DFT results

Compound & Space group & Case & Method & Remark & Result & measured \\
\hline
chalcopyrite ZnGeP$_2$ & - & - & an independent-particle absorption spectrum (r²SCAN, shifted to HSE06's gap) & - & calculated absorption onset offset E$_{onset}$ − E$_g$ 0.56 eV; birefringence (λ = 589 nm) 0.047; refractive index at 589 nm 3.58 & size of the birefringence 0.039 (single crystal, positive uniaxial), refractive index 3.14 (at 2300 nm) \\
GeSiS4 & I-4 & - & an independent-particle absorption spectrum (r²SCAN+rVV10, shifted to HSE06's gap) & - & calculated absorption onset offset E$_{onset}$ − E$_g$ 0.44 eV; birefringence (λ = 589 nm) 0.057; refractive index at 589 nm 2.44 & - \\
scheelite-type CaMoO4 & I41/a & - & an independent-particle absorption spectrum (r²SCAN, shifted to HSE06's gap) & - & calculated absorption onset offset E$_{onset}$ − E$_g$ 0.27 eV; birefringence (λ = 589 nm) 0.063; refractive index at 589 nm 2.07 & size of the birefringence 0.011 (powellite, at 589 nm), refractive index 1.974 (powellite, tetragonal, at 589 nm) \\
rhombohedral TaNaN$_2$ & R$\bar{3}$m & gap: HSE06, wavelength: 589, thickness: 500 & an independent-particle absorption spectrum (r²SCAN, shifted to HSE06's gap) & - & calculated absorption onset offset E$_{onset}$ − E$_g$ 0.65 eV; refractive index at 589 nm 2.94; birefringence (λ = 589 nm) 0.754 & - \\
orthorhombic Y$_2$Te$_3$ & Fddd & - & an independent-particle absorption spectrum (r²SCAN+D4, shifted to HSE06's gap) & - & calculated absorption onset offset E$_{onset}$ − E$_g$ 0.88 eV; birefringence (λ = 589 nm) 0.061; refractive index at 589 nm 3.54 & - \\
monoclinic InHgCuTe$_3$ & Cm & - & an independent-particle absorption spectrum (r²SCAN, shifted to HSE06's gap) & - & calculated absorption onset offset E$_{onset}$ − E$_g$ 0.08 eV; birefringence (λ = 589 nm) 0.481; refractive index at 589 nm 3.73 & - \\
K2Fe4O7 & P-31m & gap: HSE06, wavelength: 248, thickness: 500 & an independent-particle absorption spectrum (r²SCAN+U, shifted to HSE06's gap) & - & calculated absorption onset offset E$_{onset}$ − E$_g$ 0.52 eV; refractive index at 248 nm 2.18; birefringence (λ = 248 nm) 0.005 & - \\
tetragonal Pr$_2$O$_2$Te & I4/mmm & gap: HSE06, wavelength: 589, thickness: 500 & an independent-particle absorption spectrum (r²SCAN, shifted to HSE06's gap) & 4f levels left out & calculated absorption onset offset E$_{onset}$ − E$_g$ 0.62 eV; refractive index at 589 nm 2.65; birefringence (λ = 589 nm) 0.269 & - \\
cadmium ferrite (Fe$_2$CdO$_4$) & - & gap: HSE06, wavelength: 589, thickness: 30 & an independent-particle absorption spectrum (r²SCAN+U, shifted to HSE06's gap) & - & calculated absorption onset offset E$_{onset}$ − E$_g$ 0.08 eV; refractive index at 589 nm 2.28; birefringence (λ = 589 nm) 0.002 & refractive index 2.39 (at 589 nm) \\
monoclinic Mg$_2$GeSiN$_4$ & Pc & - & an independent-particle absorption spectrum (r²SCAN+rVV10, shifted to HSE06's gap) & - & calculated absorption onset offset E$_{onset}$ − E$_g$ 0.26 eV; birefringence (λ = 589 nm) 0.022; refractive index at 589 nm 2.07 & - \\
Cu2ZnSiS4 & Pmn21 & gap: HSE06, wavelength: 1550, thickness: 500 & an independent-particle absorption spectrum (r²SCAN+rVV10, shifted to HSE06's gap) & - & calculated absorption onset offset E$_{onset}$ − E$_g$ 0.28 eV; refractive index at 1550 nm 2.52; birefringence (λ = 1550 nm) 0.077 & - \\
cubic TiSrO$_3$ & - & gap: HSE06, wavelength: 589, thickness: 500 & an independent-particle absorption spectrum (r²SCAN, shifted to HSE06's gap) & - & calculated absorption onset offset E$_{onset}$ − E$_g$ 0.39 eV; refractive index at 589 nm 2.31; birefringence (λ = 589 nm) 0.000 & refractive index 2.4028 (at 600 nm); TiSrO3 (phase not stated): size of the birefringence 0.0024 (single crystal, fully 18O-substituted, approximate low-temperature maximum, under 1.40 kV/cm along [110], rotating analyzer) \\
monoclinic W$_2$YKO$_8$ & C2/m & - & an independent-particle absorption spectrum (r²SCAN, shifted to HSE06's gap) & - & calculated absorption onset offset E$_{onset}$ − E$_g$ 0.08 eV; birefringence (λ = 589 nm) 0.019; refractive index at 589 nm 2.08 & W2YKO8 (phase not stated): refractive index 1.975 (single crystal, at 1060 nm, least principal value, from Sellmeier fit) \\
ThTe2I2 & C2/m & - & an independent-particle absorption spectrum (r²SCAN, shifted to HSE06's gap) & - & calculated absorption onset offset E$_{onset}$ − E$_g$ 0.60 eV; birefringence (λ = 589 nm) 1.274; refractive index at 589 nm 2.96 & - \\
orthorhombic Sb$_3$AsS$_6$ & Pmc2$_1$ & - & an independent-particle absorption spectrum (r²SCAN, shifted to HSE06's gap) & - & calculated absorption onset offset E$_{onset}$ − E$_g$ 0.20 eV; birefringence (λ = 589 nm) 1.305; refractive index at 589 nm 4.33 & - \\
orthorhombic Sn$_2$Sr$_5$As$_6$ & Pbam & - & an independent-particle absorption spectrum (r²SCAN, shifted to r²SCAN+rVV10's gap) & - & calculated absorption onset offset E$_{onset}$ − E$_g$ 0.27 eV & - \\
Ga2GeTe & I-42d & gap: G0W0, wavelength: 248, thickness: 500 & an independent-particle absorption spectrum (r²SCAN+rVV10, shifted to G0W0's gap) & - & calculated absorption onset offset E$_{onset}$ − E$_g$ 0.10 eV; refractive index at 248 nm 2.32; birefringence (λ = 248 nm) 0.178 & - \\
LiInTe2 & I-42d & - & an independent-particle absorption spectrum (r²SCAN, shifted to HSE06's gap) & - & calculated absorption onset offset E$_{onset}$ − E$_g$ 0.06 eV; birefringence (λ = 589 nm) 0.004; refractive index at 589 nm 2.87 & - \\
monoclinic MgCu$_2$SiTe$_3$S & Cm & - & an independent-particle absorption spectrum (r²SCAN, shifted to HSE06's gap) & - & calculated absorption onset offset E$_{onset}$ − E$_g$ 0.17 eV; birefringence (λ = 589 nm) 0.293; refractive index at 589 nm 3.28 & - \\
monoclinic SnTi$_3$O$_8$ & P2 & - & an independent-particle absorption spectrum (r²SCAN, shifted to HSE06's gap) & - & calculated absorption onset offset E$_{onset}$ − E$_g$ 0.27 eV; birefringence (λ = 589 nm) 0.145; refractive index at 589 nm 2.36 & - \\
orthorhombic AlScN$_2$ & Pna2$_1$ & - & an independent-particle absorption spectrum (r²SCAN, shifted to HSE06's gap) & - & calculated absorption onset offset E$_{onset}$ − E$_g$ 0.20 eV; birefringence (λ = 589 nm) 0.040; refractive index at 589 nm 2.30 & - \\
orthorhombic Na$_5$AsS$_4$Br$_2$ & Amm2 & - & an independent-particle absorption spectrum (r²SCAN, shifted to HSE06's gap) & - & calculated absorption onset offset E$_{onset}$ − E$_g$ 0.56 eV; birefringence (λ = 589 nm) 0.043; refractive index at 589 nm 1.92 & - \\
trigonal Al$_2$ScCON & P3m1 & - & an independent-particle absorption spectrum (r²SCAN, shifted to HSE06's gap) & - & calculated absorption onset offset E$_{onset}$ − E$_g$ 0.71 eV; birefringence (λ = 589 nm) 0.139; refractive index at 589 nm 2.40 & - \\
rhombohedral Cd$_2$Hg$_2$MgTe$_5$ & R3m & gap: HSE06, wavelength: 589, thickness: 30 & an independent-particle absorption spectrum (r²SCAN+rVV10, shifted to HSE06's gap) & - & calculated absorption onset offset E$_{onset}$ − E$_g$ 0.04 eV; refractive index at 589 nm 3.12; birefringence (λ = 589 nm) 0.125 & - \\
trigonal RhAgRb$_2$Br$_6$ & P$\bar{3}$m1 & - & an independent-particle absorption spectrum (r²SCAN+rVV10, shifted to HSE06's gap) & - & calculated absorption onset offset E$_{onset}$ − E$_g$ 0.19 eV; birefringence (λ = 589 nm) 0.032; refractive index at 589 nm 2.15 & - \\
trigonal Zn$_7$SrO$_8$ & P3m1 & gap: HSE06, wavelength: 532, thickness: 500 & an independent-particle absorption spectrum (r²SCAN, shifted to HSE06's gap) & - & calculated absorption onset offset E$_{onset}$ − E$_g$ 0.01 eV; refractive index at 532 nm 2.07; birefringence (λ = 532 nm) 0.022 & - \\
cubic Sc$_2$Ge$_2$O$_7$ & Fd$\bar{3}$m & gap: own, wavelength: 193, thickness: 500 & r²SCAN & - & calculated absorption onset offset E$_{onset}$ − E$_g$ 0.12 eV; calculated Kane energy E$_P$ of the lowest direct interband transition 0.13 eV; refractive index at 193 nm 2.26; birefringence (λ = 193 nm) 0.000 & Sc2Ge2O7 (C2/m): refractive index 1.847 \\
InAl2N3 & Cmc21 & - & an independent-particle absorption spectrum (r²SCAN, shifted to HSE06's gap) & - & calculated absorption onset offset E$_{onset}$ − E$_g$ 0.06 eV; birefringence (λ = 589 nm) 0.033; refractive index at 589 nm 2.21 & - \\
dolomite-type BaTiB$_2$O$_6$ & - & - & an independent-particle absorption spectrum (r²SCAN, shifted to HSE06's gap) & - & calculated absorption onset offset E$_{onset}$ − E$_g$ 0.35 eV; birefringence (λ = 589 nm) 0.124; refractive index at 589 nm 1.92 & - \\
cubic ZnTe & F$\bar{4}$3m & gap: G0W0, wavelength: 589, thickness: 100 & an independent-particle absorption spectrum (r²SCAN, shifted to G0W0's gap) & - & calculated absorption onset offset E$_{onset}$ − E$_g$ 0.03 eV; refractive index at 589 nm 2.87; birefringence (λ = 589 nm) 0.000 & refractive index 3.1 (300 K, near the band gap, on its long-wavelength side) \\
triclinic Ga$_2$BaGeS$_6$ & P1 & - & an independent-particle absorption spectrum (r²SCAN, shifted to HSE06's gap) & - & calculated absorption onset offset E$_{onset}$ − E$_g$ 0.14 eV; birefringence (λ = 589 nm) 0.061; refractive index at 589 nm 2.41 & - \\
CuPt-ordered GaAlAs2 & R3m & - & an independent-particle absorption spectrum (r²SCAN, shifted to HSE06's gap) & - & calculated absorption onset offset E$_{onset}$ − E$_g$ 0.06 eV; birefringence (λ = 589 nm) 0.031; refractive index at 589 nm 3.41 & - \\